Simulation summary

compound, space group, system, theory, mean nearest-neighbour distance [Å], "⟨dNN⟩ (In site, 6-fold coordination) [Å]"
AlIn2N3, P-3m1, on the lattice of AlSc2N3, DFT (PBE), 2.157, 2.248